Calculated properties

[r2SCAN with hybrid band edges] amorphous Al0.8In0.2O1.5 deposited on 4H-SiC (remark: a learned potential made the glass): hole barrier height = 2.892 eV
[r2SCAN with hybrid band edges] amorphous Ti0.3Hf0.7O2 deposited on GaN (remark: a learned potential made the glass): hole barrier height = 0.955 eV
[r2SCAN with HSE06 band edges] amorphous ZrO2 with a crystalline WYN2 metal gate, with 4.5 interfacial O atoms per nm² (remark: a learned potential made the glass; doubtful): p-type Schottky barrier height = 4.021 eV
[r2SCAN with hybrid band edges] amorphous Ge0.7Zr0.3O2 on GaN (remark: a learned potential made the glass): hole barrier height = 1.819 eV
[r2SCAN with HSE06 band edges] amorphous HfSiO4 with a crystalline NbN metal gate, with 2 interfacial O atoms per nm² (remark: a learned potential made the glass; doubtful): p-type Schottky barrier height = 3.824 eV
[r2SCAN with hybrid band edges] amorphous In2Ti2O7 deposited on 4H-SiC (remark: a learned potential made the glass): hole barrier height = 2.097 eV
[r2SCAN with HSE06 band edges] largely disordered HfPt on amorphous HfSiO4 with 7 O/nm² between them (remark: a learned potential made the glass; doubtful): p-type Schottky barrier height = 4.401 eV
[r2SCAN with hybrid band edges] amorphous Be0.6Si0.4O1.4 on GaN (remark: a learned potential made the glass): hole barrier height = 1.77 eV